DFT results

Calculations on rhombohedral Ta3Hf2N5 [R-3m] with MACE-MPA-0 (machine-learned potential) yield a B_0 of 318 GPa.
As measured, ZnO (wurtzite, P63mc) has a bulk modulus of 142.4 GPa. With rev-vdW-DF2, we obtain for cubic ZnO (zinc(II) oxide) [F-43m] a B_0 of 136 GPa.
Calculations on hexagonal AlZr2N [P6_3/mmc] with PET-OMat-S (machine-learned potential) yield a B_0 of 127 GPa.
Measurements on SiC (F-43m) find a bulk modulus of 227 GPa (3C, Raman). With PET-OMat-S (machine-learned potential), we obtain for 3C-carborundum a B_0 of 211 GPa.
With WC, we obtain for CuAu-ordered In0.5Ga0.5Sb [P-4m2] a B_0 of 46 GPa.
With PBE, we obtain for trigonal GaIn2SbAs2 [P3m1] a B_0 of 46 GPa.
With MACE-MPA-0 (machine-learned potential), we obtain for SnPbSi2O8 [Pm] a B_0 of 191 GPa.
Calculations on InGa2As3 [P63mc] with GFN1-xTB (tight binding) yield a B_0 of 59 GPa.
Calculations on tetragonal ScBN2 [P4/mmm] with PBEsol yield a B_0 of 218 GPa.
With SevenNet-0 (machine-learned potential), we obtain for tetragonal K5NBr2 [P4/mmm] a B_0 of 6 GPa.
Calculations on Ni2GeSi [Pmn21] with SevenNet-l3i5 (machine-learned potential) yield a B_0 of 158 GPa.
With MACE-MPA-0 (machine-learned potential), we obtain for TiMoRu3Ni3 [P4mm] a B_0 of 217 GPa.
Calculations on orthorhombic ordered W0.5Mo0.5Co [Cmmm] with PET-OMat-S (machine-learned potential) yield a B_0 of 254 GPa.
Calculations on hexagonal Zn9Co2K [P6/mmm] with MACE-MPA-0 (machine-learned potential) yield a B_0 of 37 GPa.
Calculations on Hf2CrMoN4 [P4mm] with PET-OMat-S (machine-learned potential) (remark: not the ground state) yield a B_0 of 240 GPa.
With PET-OMat-S (machine-learned potential), we obtain for cubic TiTa3B4 [Pm-3m] a B_0 of 227 GPa.
Calculations on rhombohedral ordered Mg0.5Zn0.5Se [R3m] with MACE-MPA-0+D3(BJ) (machine-learned potential) yield a B_0 of 56 GPa.
With LDA, we obtain for rhombohedral La2GeBr2 [R-3m] a B_0 of 29 GPa.
With LDA, we obtain for rhombohedral NaPF6 (sodium hexafluorophosphate) [R-3] a B_0 of 46 GPa.
Calculations on Al4PAs2Sb [Pm] with PET-OMAD-S (machine-learned potential) yield a B_0 of 66 GPa.
Calculations on orthorhombic Ga3PSb2 [Imm2] with PBEsol yield a B_0 of 60 GPa.
With PET-MAD-S 1.6 (machine-learned potential), we obtain for rhombohedral WTiCP [R3m] a B_0 of 210 GPa.
Calculations on Mo2RuIrO8 [Cmmm] with SevenNet-0 (machine-learned potential) (remark: doubtful: it relaxed to a cell whose proportions differ from the given one's by over 8%) yield a B_0 of 239 GPa.
With PBEsol, we obtain for tetragonal Ag2BaSe2 [I4/mmm] a B_0 of 57 GPa.